We ran DFT-PBEsol on the band of the C-C stretch of CH2 bonded to two C (mixed with the skeletal bend at CH2 bonded to two C; C-C stretch of CH2 bonded to C and N; one mode per cell) at the reacting site after the step O-H* + SiMe3(NC4H8) → O-SiMe2(NC4H8)* + CH4 on α-cristobalite SiO2(101) slab bearing 4.9 single silanols (≡Si-OH) per square nanometer of surface (1.6 nm² cell) (remark: the product may have lower forms) and found that its mean length of the stretching bonds is 1.544 Å.